Calculated properties

crystal, symmetry, system, theory, remark, result
beta-tellurium trioxide, -, "Li_Te, 1 in 8", vdW-DF2, -, net spin magnetization integrated over the cell 5 μ_B; maximum local spin moment 0.541 μ_B
magnesium orthosilicate (Mg2SiO4), Cmc21, "H_O (site 1 of 4), 1 in 24", PBEsol, -, net spin magnetization integrated over the cell 1 μ_B; maximum local spin moment 0.084 μ_B
SbSeCl, R-3m, "Ge_Sb, 1 in 8", LDA, doubtful, net spin magnetization integrated over the cell 0.007 μ_B; maximum local spin moment 0.002 μ_B
stannite-type Cu2HgSnTe4, -, "Mn_Sn, 1 in 4", PBEsol+SOC, "doubtful: the moment doesn't fit the electron count, so bands are partly filled on this k-mesh", net spin magnetization integrated over the cell 3.699 μ_B; maximum local spin moment 3.925 μ_B; magnitude of the largest atomic orbital magnetic moment 0.044 μ_B
Ba3MnNb2O9, P-3m1, "neutral O vacancy (next to 1 Mn and 1 Nb), 30-atom cell", PBEsol, -, net spin magnetization integrated over the cell 8 μ_B; maximum local spin moment 4.045 μ_B
LiSrP, P-6m2, "Lu_Sr, 1 in 8", r2SCAN, -, net spin magnetization integrated over the cell 0.999 μ_B; maximum local spin moment 0.067 μ_B
SrCaAl4O8, Imm2, "N substituting for O (site 1 of 3), 1 in 24", r2SCAN, -, net spin magnetization integrated over the cell 1 μ_B; maximum local spin moment 0.639 μ_B
RbMgIrCl6, P312, "H_i⁰, 27-atom cell", r2SCAN+rVV10, -, net spin magnetization integrated over the cell 1 μ_B
Sc5InN6, Pmmm, "neutral N interstitial, 48-atom cell", LDA, -, net spin magnetization integrated over the cell 1 μ_B; maximum local spin moment 0.307 μ_B
NaMn3O6, C2/m, "S_O (site 1 of 2), 1 in 18", MS0, -, net spin magnetization integrated over the cell 24 μ_B; maximum local spin moment 2.586 μ_B
ordered Mg0.4Cd0.6Se, I-4m2, "Bi_Se (site 1 of 3), 1 in 25", r2SCAN+rVV10, -, net spin magnetization integrated over the cell 1 μ_B; maximum local spin moment 0.292 μ_B
Nb2Fe3Co, R-3m, "Ni_Fe, 1 in 12", vdW-DF2, doubtful, net spin magnetization integrated over the cell 12.52 μ_B
high-pressure delta-vanadium(V) oxide, -, "Cl_O (site 1 of 3), 5% Cl", PBEsol, -, net spin magnetization integrated over the cell 0.972 μ_B; maximum local spin moment 0.313 μ_B
ordered Cd0.5Zn0.5S, Cm, "Bi_Cd (site 1 of 2), 1 in 8", r2SCAN, -, net spin magnetization integrated over the cell 1 μ_B; maximum local spin moment 0.283 μ_B
indium niobate (InNbO4), P2/c, "Cu_In, 25% Cu", mBJ, -, net spin magnetization integrated over the cell 2 μ_B; maximum local spin moment 1.125 μ_B
WMo3S6Te2, P-6m2, "Mo_i⁰, 36-atom cell", PBEsol, "doubtful: the cells may differ in a second way, such as a distortion that only some of them made, so their differences needn't come from the stated change", net spin magnetization integrated over the cell 0.000 μ_B; maximum local spin moment 0.000 μ_B
SrCa5Se6, C2/m, "As_Se (site 1 of 2), 1 in 18", r2SCAN+rVV10, -, net spin magnetization integrated over the cell 1 μ_B
Y2C3N6, C2/m, "Cd_Y, 1 in 8", vdW-DF2, -, net spin magnetization integrated over the cell 1 μ_B; maximum local spin moment 0.149 μ_B
ScZn2BiO6, R3, "In substituting for Zn (site 2 of 2), 1 in 8", PBEsol, doubtful, net spin magnetization integrated over the cell 0.313 μ_B; maximum local spin moment 0.015 μ_B
Fe2ZrO5, Cmcm, "O_i⁰, 48-atom cell", WC, -, net spin magnetization integrated over the cell 0.000 μ_B; maximum local spin moment 3.861 μ_B
VNbW2O10, P4mm, "neutral O vacancy (next to 1 Nb), 28-atom cell", r2SCAN+D3(BJ), doubtful, net spin magnetization integrated over the cell 4 μ_B
Ca2BeN2, I4/mmm, "C_N, 1 in 10", r2SCAN, -, net spin magnetization integrated over the cell 1 μ_B; maximum local spin moment 0.322 μ_B
cadmium cyanamide (CdCN2), R-3m, "Mn_Cd, 25% Mn", DSH, -, net spin magnetization integrated over the cell 5 μ_B; maximum local spin moment 4.593 μ_B
ordered Mg0.75Zn0.25O, R3m, "Ag_Mg (site 2 of 6), 5.56% Ag", PBEsol, -, net spin magnetization integrated over the cell 1 μ_B; maximum local spin moment 0.351 μ_B
hafnium germanate (HfGeO4), I41/amd, "Ga_Ge, 1 in 8", PBEsol, -, net spin magnetization integrated over the cell 1 μ_B; maximum local spin moment 0.109 μ_B
YSeF, P21/m, "P substituting for Se (site 1 of 4), 12.5% P", HSE06, doubtful, net spin magnetization integrated over the cell 0.500 μ_B; maximum local spin moment 0.273 μ_B
bismuth indate (BiInO3), Pnma, "Cd_Bi, 1 in 8", r2SCAN, -, net spin magnetization integrated over the cell 1 μ_B; maximum local spin moment 0.065 μ_B
antiperovskite Cr3PtN, -, "S_N, 1 in 8", r2SCAN, "doubtful: the cells may be in different spin or electronic states, so their differences needn't come from the stated change", net spin magnetization integrated over the cell 52.61 μ_B
Ca2YAgSe4, P2/m, "As substituting for Se (next to 2 Ag, 3 Ca and 1 Y), 1 in 16", PBEsol, "doubtful: the moment doesn't fit the electron count, so bands are partly filled on this k-mesh", net spin magnetization integrated over the cell 0.556 μ_B; maximum local spin moment 0.122 μ_B
β-aluminium titanate, -, "Ni_Al, 8.33% Ni", PBEsol, -, net spin magnetization integrated over the cell 1 μ_B; maximum local spin moment 0.726 μ_B
uranium nitride chloride (UNCl), P4/nmm, "La_U, 1 in 8", MVS, -, net spin magnetization integrated over the cell 13 μ_B; maximum local spin moment 1.997 μ_B
Y3RuO6, R-3, "neutral Ru vacancy (site 2 of 2), 40-atom cell", r2SCAN, -, net spin magnetization integrated over the cell 6 μ_B; maximum local spin moment 2.065 μ_B